Computed values

Formula, Space group, Theory, Remark, Elastic constant C11 [GPa], Elastic constant C12 [GPa], Elastic constant C13 [GPa], Elastic constant C33 [GPa], Elastic constant C44 [GPa]
HfTaC, #156, DFT (PBEsol), doubtful: the cell is unstable against strain in DFT, 410.5, 95.95, 98.93, 400.0, -5.77